DFT results

Calculations on a single gas-phase pair of neutral V and Cr atoms (lowest state found, head-on (180° c.m. scattering), c.m. energies) with scalar-relativistic r2SCAN (remark: not checked against measurements) yield a distance of closest approach (at 300 eV) of 0.687 Å, a distance of closest approach (at 1000 eV) of 0.504 Å and a distance of closest approach (at 3000 eV) of 0.3379 Å.
With ωB97M-V//ωB97X-D3(BJ), we obtain for the gas-phase dissociative ionization e⁻ + SbCl2(NHMe) → SbCl2 + NHMe⁺ (rearranged) + 2 e⁻ (remark: not checked against measurements) a thermochemical threshold energy at 0 K of 8.56 eV.
Calculations on the Al vacancy on Al/Cu-terminated D513 Cu2Al3(11-20) (ideal bulk-truncated surface) with r2SCAN meta-GGA (remark: this method missed its lab check on pure metals' adatoms; this ideal face wouldn't be stable in equilibrium) yield a migration barrier (along [001]) of 0.85 eV, an activation energy of diffusion, formation plus migration (along [001], stoichiometric crystal at 300 °C) of 1.70 eV, a migration barrier (across [001]) of 1.03 eV and an activation energy of diffusion, formation plus migration (across [001], stoichiometric crystal at 300 °C) of 1.87 eV.
Calculations on the bimolecular gas-phase abstraction step CH₃ + NbBr₅ → CH₃Br + NbBr₄ with ωB97X-D3(BJ) yield a Hirshfeld charge on the Nb in the first product of 0.55 e, a C-Br distance (new bond in the second product) of 1.93 Å, a C-Br Mayer bond order (new bond in the second product) of 1.00 and a Hirshfeld charge on the C in the second product of -0.10 e.
Calculations on the reaction Mo((CH3)3CN)2(N(CH3)2)2* → Mo((CH3)3CN)2(CH3NCH2)(N(CH3)2)* + H* on Mo(110) precovered with 3.4 C2H5 per nm² (supercell area of 1.75 nm²) with rev-vdW-DF2 (remark: this method missed its lab check on clean surfaces' barriers; the layer rearranges into a higher form than its reference, and a lower one may exist) yield an activation barrier from the adsorbed reactant of 0.47 eV, an energy of the transition state relative to the gas-phase reactant of -1.81 eV and an energy of the transition state less that on the clean surface, both relative to the gas of 2.45 eV.
Calculations on gaseous CoCl2(PMe3) (name: dichloro(trimethylphosphine)cobalt) with ωB97M-V//ωB97X-D3(BJ) yield a ground-state spin multiplicity of 4.
With optB86b-vdW, we obtain for a 4-layer stack of H-MoTe2 in AbA CaC BcB CbC stacking (sites lettered from the bottom, anions in capitals) (remark: not checked against measurements) a spacing between the facing atomic planes of layers 1 and 2 (from the bottom) of 3.447 Å, a spacing between the facing atomic planes of layers 2 and 3 (from the bottom) of 3.452 Å and a spacing between the facing atomic planes of layers 3 and 4 (from the bottom) of 3.408 Å.
With RPBE//r2SCAN+rVV10, we obtain for the reaction BuPO3H2 → C4H10O3P* + H* (by C-H scission; BuPO3H2 = butylphosphonic acid) on clean (111) surface of platinum (surface cell area 1.07 nm²) (remark: r2SCAN+rVV10 missed its lab check on barriers; its electronic state is in doubt) an activation barrier (from the adsorbed state) of 1.22 eV and a transition-state energy (relative to the separated reactants) of 1.52 eV.
Calculations on an In atom (bonded to 6 O; 3.80 Å from the defect) at an O vacancy holding one H (charge -1; as H on metal; the missing O was bonded to 3 In and 1 Ga; nearest metals Ga at 1.9 Å, In at 2.6 Å, In at 2.7 Å, In at 3.1 Å and Ga at 3.2 Å) in amorphous InGaZnO4 of low density (5.53 g/cm³) with LAK on r2SCAN geometries (remark: such values missed their lab check, which had only other elements; a learned potential made the glass; metals trap two of the electrons, and in HSE06 such forms are almost never as stable as charge +1; includes a lasting rearrangement of the glass) yield a quadrupole coupling C_Q of ¹¹⁵In of 182 MHz.
Calculations on SiH adsorbed on Rh(111) precovered with 7.9 CO per nm² (1.01 nm² cell) with rev-vdW-DF2 (remark: this method missed its lab check on clean surfaces) yield a formation energy (against SiH4(g) and H2(g)) of -1.38 eV and a change in adsorption energy from the clean surface (positive if weaker) of 0.47 eV.
Calculations on polar orthorhombic (Pca21) HfO2 with Yb on 18.8% of the cation sites and compensating vacancies on 4.69% of the O sites (stress-free, one quasi-random Hf26Yb6O61 cell) with GGA-PBEsol (remark: not checked against measurements; the polar phase is strongly distorted; a more distorted form of the stress-free polar phase is lower) yield a Hill bulk modulus of 201 GPa and a Hill shear modulus of 82 GPa.
With RPBE//rev-vdW-DF2, we obtain for NH* + O* → OH* + N* on Al₃Sc (111), mixed Al–Sc terminated surface (remark: not checked against measurements) a reaction energy (each species adsorbed separately) of 1.53 eV.
Calculations on an ordered monolayer of the phosphonic acid C6H6F9O3P (R-PO(OH)2 → RPO3H* + ½ H2, R = 1H,1H,2H,2H-perfluorohexyl) on pristine (110) facet of W with r2SCAN+rVV10 on rev-vdW-DF2 geometries (remark: this kind of calculation missed its lab check) yield a packing density with the lowest energy per molecule (out of 2.36, 2.83 and 3.54) of 3.54 molecules/nm².
With r2SCAN+rVV10, we obtain for Al(100) + 18.9 O/nm² (adsorbed on the bare surface) (1.27 nm² supercell) (remark: a rebuilt layer, which a real surface needn't reach; this method missed its lab check on level shifts) a work function of 3.54 eV and a change in work function from the unmodified surface of -0.88 eV.
Calculations on the hydrolytic cleavage of the Si–N bond of Si(OH)₂-NH in the cyclic silicon nitride cluster Si(OH)₂NH(SiH₂NH)₂ by aqueous acid (H₃O⁺) (3 added explicit waters, c(etchant) = 1 mol/L, along the associative path) with ωB97M-V/C-PCM//B3LYP-D4 (remark: this method missed its lab check; the change with temperature is unreliable; ωB97M-V's Si-N barriers are far below those from measured etch rates) yield a log10 of the Eyring rate per bond in s⁻¹ (80 °C, 1 mol/L of etchant) of 4.4 and a log10 of the Eyring rate per bond in s⁻¹ (160 °C, 1 mol/L of etchant) of 3.7.
With PBE0-D3(BJ), we obtain for the gas-phase reaction Ti(C5Me5)Et3 → Ti(C5Me5)Et2 + Et a bond dissociation enthalpy at 298 K of 195.3 kJ/mol and a reaction entropy at 298 K and 1 bar of 184 J/(mol K).
Calculations on a Co_Ti center in tetragonal barium titanate (space group P4mm) with DD-RSH-CAM (remark: the perfect host is probably unstable at 0 K; this method missed its lab check on levels) yield an emission width at 300 K (electron capture at charge -1) of 0.82 eV.
Calculations on dysprosium-doped AlN, rocksalt phase, doping level 4.17% of cation sites (unstressed, disorder represented by a single Al₄₆Dy₂N₄₈ quasirandom cell) with r2SCAN meta-GGA (remark: not checked against measurements) yield a lattice constant a of 4.092 Å.
With PBEsol on HSE06 geometries, we obtain for the (O_C–V_Si) defect complex in 4H-silicon carbide (4H polytype, charge 0, spin 1, on the hexagonal site of C and the quasi-cubic site of Si, about Cs symmetry, nucleus: C with 3 Si at 1.82 to 1.83 Å, 3.3 Å from the atom with the most spin) an isotropic ¹³C hyperfine coupling a of 54.7 MHz, an axial ¹³C hyperfine coupling b (A∥ = a + 2b) of 17.2 MHz and a net spin on the atom (in its Voronoi cell) of 0.408 electrons.
Calculations on one H2 molecule in hydrogenated amorphous silicon (a-Si:H) containing 10% hydrogen (H₁₂Si₁₀₈ supercell) (one simulation cell's bottleneck, ring of 8 Si atoms, centered 1.19 Å from the closest atom of the pristine glass, closest contact H···H = 1.62 Å) with r2SCAN+rVV10 (remark: not checked against measurements; a learned potential made the glass; for the intact gas, which may also react with the glass) yield a barrier to permeation (highest point of the easiest path through the glass, relative to the free gas) of 1.50 eV, a barrier to diffusion (highest point of the easiest path through the glass, relative to the lowest site) of 1.63 eV and a zero-point correction to the barrier to permeation of 0.11 eV.
Calculations on the (Nb_Zr–Hᵢ) defect complex in monoclinic zirconia (charge -1, C1 symmetry, local vibrational mode: the 2nd highest of 3) with r2SCAN meta-GGA yield an isotope shift of the harmonic wavenumber (D in place of the defect's H) of -333.1 cm-1 and a harmonic H/D wavenumber ratio (D in place of the defect's H) of 1.374.
Calculations on an O atom (bonded to 3 Al at 1.75 to 1.83 Å; 3.3 Å into the amorphous Al2O3 from the electrode's outer plane) in a stack of W(110)/amorphous Al₂O₃/W(110) with an excess of 6.2 O atoms nm⁻² with r2SCAN ΔSCF (remark: atoms' shifts narrowly missed their lab check; one small model of the interface; the stack has a lower, rebuilt form; the shift's zero is unsure by a few tenths of an eV) yield a core-level O 1s binding-energy shift (relative to the mean line 3 to 5.5 Å from the metal in the amorphous Al2O3) of 0.00 eV.
With transition-state theory with Eckart tunneling on PBE0-D3(BJ)//ωB97X-D3(BJ), we obtain for the gas-phase reaction HfCl4 + cyclo[OSiH2OSiH2OSiH2OSiH2] → Hf(OSiH2OSiH2OSiH2OSiH2Cl)Cl3 (second reactant: a molecular model of a siloxane ring of four Si; surface modeled: silica) (remark: not checked against measurements; another of the model's groups binds in the highest saddle, which may lie too low) a log10 of the rate constant in cm³ molecule⁻¹ s⁻¹ (100 °C, high-pressure limit) of -20.5, a log10 of the rate constant in cm³ molecule⁻¹ s⁻¹ (200 °C, high-pressure limit) of -19.5, a log10 of the rate constant in cm³ molecule⁻¹ s⁻¹ (300 °C, high-pressure limit) of -18.8 and a log10 of the rate constant in cm³ molecule⁻¹ s⁻¹ (400 °C, high-pressure limit) of -18.2.
Calculations on HF on low-cristobalite SiO₂(101) with OSiMe3 and OH densities of 2.4 and 2.4 per nm², respectively (associative (non-dissociative) adsorption at 0.61 nm⁻²) with r2SCAN+rVV10 (remark: one of several forms of this termination) yield a net Bader charge on the adsorbate of -0.03 e and a vacuum level shift on adsorption of 0.06 eV.
Calculations on gaseous RuEt(CO)2 (name: dicarbonyl(ethyl)ruthenium) with ωB97M-V//ωB97X-D3(BJ) (remark: not checked against measurements) yield a vertical ionization energy of 8.34 eV, an adiabatic ionization energy of 6.99 eV and an anion vertical detachment energy of 1.73 eV.
Calculations on a Re_Al center in sapphire (alumina) (charge state +1, 3 unpaired electrons, free-carrier scattering neglected, defect concentration 1 × 10²⁰ cm⁻³, directionally averaged) with HSE06 (partly with r2SCAN force constants) + T-matrix and Boltzmann transport (remark: the same calculation in r2SCAN missed its lab check on dopants that give free carriers; the defect's scattering is probably a little low; leaves out scattering by the defect's spin or reorientation; may not be converged in the phonon mesh) yield a lattice thermal conductivity at 200 K of 37.3 W/(m K), a lattice thermal conductivity at 400 K of 19.0 W/(m K) and a lattice thermal conductivity at 600 K of 13.3 W/(m K).
Calculations on surface-hydroxylated bixbyite Y₂O₃(111) (3.1 × 10¹⁴ bridging OH/cm²) after HF uptake of 0.5 × 10¹⁴ cm⁻² (1.94 nm² supercell) with rev-vdW-DF2//r2SCAN+rVV10 yield a shift of the vacuum level from the unmodified surface (against the potential deep in the slab) of 0.05 eV.
Calculations on H interstitial near the amorphous Al₂O₃/amorphous InGaZnO₄ interface (depth of 5.2 Å in amorphous Al₂O₃ from interface 2, 1 O neighbor(s) in charge state +1, 1 Al neighbor(s) in charge state -1, EF = E_VBM of a-InGaZnO₄, referenced to molecular H₂) with HISS (remark: one site in one model; not checked against measurements) yield a formation energy (charge +1) of -3.68 eV, a formation energy (charge 0) of 2.55 eV and a formation energy (charge -1) of 5.00 eV.
Calculations on the reaction AsH2C(CH3)3(g) → AsHC(CH3)3* + H* (dissociative adsorption) at the two atoms of one dimer (bare Ge and bare Ge) on clean Si(001)-2×1 (2.36 nm² cell) with RPBE//r2SCAN+rVV10 (remark: r2SCAN+rVV10 missed its lab check on barriers) yield an activation barrier (from the adsorbed state) of 0.73 eV, a transition-state energy (relative to the separated reactants) of 0.29 eV and a reverse barrier of 1.03 eV.
Calculations on the reaction Me-amd* → CH3CNCH3* + CH3N* on Ru/Si-terminated CsCl-type RuSi(110) (Me-amd: N,N'-dimethylacetamidinate) with r2SCAN+rVV10//rev-vdW-DF2 (remark: not checked against measurements) yield a reaction energy (each species adsorbed separately) of 0.03 eV.
Calculations on the gas-phase dissociative electron attachment e⁻ + AlMe2(OH) → AlMe2⁻ + OH with B2GP-PLYP-D3(BJ)//ωB97X-D3(BJ) (remark: not checked against measurements) yield a thermochemical threshold energy at 0 K of 4.79 eV.
Calculations on one Xe atom in bridged organosilica glass (SiCOH) with 25% CH₂ and 75% O bridges (simulated as Si₃₂C₁₆O₄₈H₃₂) with transition-state theory on r2SCAN+rVV10 (remark: not checked against measurements; the glass is a bond-switching model; uncertain by an order of magnitude or more; a real film may be far more permeable) yield a log10 of the permeability in mol/(m s Pa) (dilute gas, 200 °C, median over 5 cells) of -29.4 and a log10 of the permeability in mol/(m s Pa) (dilute gas, 400 °C, median over 5 cells) of -24.9.